First-principles data

Calculations on the reaction O-H* + O-VO(OiPr)2* → (O)2VO(OiPr)* + iPrOH (later ligand exchange; following O-H* + VO(OiPr)3 → O-VO(OiPr)2* + iPrOH; the grafted V is bonded to one O of the surface) on amorphous SiO2 with an areal OH density of 4.1 groups/nm² (surface cell area 1.45 nm²) with r2SCAN+rVV10 (remark: this method missed its lab check on barriers; one patch of a glass that a learned potential made) yield an E_a of 0.66 eV, a barrier for the back reaction of the adsorbed products of 0.21 eV and an overall activation energy, largest rise from any state to a later one, with desorption included of 1.17 eV.